First-principles data

Formula & Space group & Case & Functional & Remark & Heat of formation [eV per atom] \\
\hline
TaSn$_3$Se$_8$ & P-3m1 & - & rev-vdW-DF2 & - & -0.4 \\
Sc$_2$TaNbO$_8$ & P2 & - & LDA & doubtful: it includes the strain energy of another functional's geometry & -3.5 \\
Sn$_5$Ge$_4$Si$_7$ & Pm & - & PBEsol & - & 0.1 \\
Al2Ga6P2Sb5As & Cm & - & r2SCAN & - & -0.3 \\
V$_2$CrCo$_9$ & P4/mmm & - & HSE06 & - & 0.6 \\
In$_2$VF$_6$ & C2/m & ferromagnetic & BLYP & doubtful: it includes the strain energy of another functional's geometry & -2.6 \\
FePtPdCu & I-4m2 & - & vdW-DF2 & - & -0.2 \\
NaCaLuF$_6$ & P3 & - & PET-MAD-S 1.6 (machine-learned potential) & - & -4.1 \\
Ti$_3$Co$_4$Pt & R-3m & - & PBEsol & - & -0.5 \\
Zn$_2$Ga$_3$AlO$_8$ & R-3m & - & MACE-MPA-0+D3(BJ) (machine-learned potential) & - & -2.2 \\
Cu2ZnPbS4 & Ama2 & - & MACE-MPA-0 (machine-learned potential) & - & -0.4 \\
Ti$_3$Cr$_2$ & R-3m & - & r2SCAN & - & 0.1 \\
tetragonal Ca3CePd4 & P4/mmm & - & r2SCAN & - & -0.7 \\
Hf$_2$MnCo$_3$ & R-3m & - & PET-OMat-S (machine-learned potential) & - & -0.4 \\
LiMnAu2 & Fm-3m & - & PBEsol & - & -0.2 \\
GaAl$_4$Sb$_5$ & I-4m2 & - & MACE-MPA-0 (machine-learned potential) & - & -0.2 \\
Sr2ZnAsSb & Cmc21 & - & r2SCAN & - & -1.1 \\
CoPtNi$_2$ & P4/mmm & - & LDA & doubtful: it includes the strain energy of another functional's geometry & 0.0 \\
Zn$_8$SeTe$_7$ & Pmm2 & - & PET-OMat-S (machine-learned potential) & - & -0.5 \\
Ca2LaYAl4Si4 & C2/m & - & MACE-MPA-0 (machine-learned potential) & - & -0.5 \\
NbNi$_5$ & C2/m & - & r2SCAN+rVV10 & doubtful: it includes the strain energy of another functional's geometry & -0.2 \\
Ti$_2$TaNbCo$_4$Al$_4$ & Cm & - & vdW-DF2 & - & -0.3 \\
Cu$_2$HfSSe$_2$ & C2/m & - & rSCAN & - & -0.9 \\
Sn$_2$MoSe$_2$Te$_4$ & P3m1 & - & HSE06 & doubtful: it includes the strain energy of another functional's geometry & 0.0 \\
PuAsTe & P4/nmm & - & PBEsol & - & -1.0 \\
YNi3B2 & P6/mmm & - & LDA & doubtful: it includes the strain energy of another functional's geometry & -0.5 \\
Pt$_3$Cu$_4$ & R3m & - & PBEsol & - & -0.1 \\
In$_5$AlNAs$_5$ & Cm & - & TM & doubtful: it includes the strain energy of another functional's geometry & -0.1 \\
YZnGa & P-6m2 & - & r2SCAN & - & -0.7 \\
TaNi2Mo8 & C2/m & - & SevenNet-l3i5 (machine-learned potential) & - & 0.0 \\
PbMg2Zn2SeTe4 & Cm & - & optPBE-vdW & doubtful: it includes the strain energy of another functional's geometry & -0.7 \\
WCrSi$_3$C$_5$ & P3m1 & - & PET-OMat-S (machine-learned potential) & - & 0.2 \\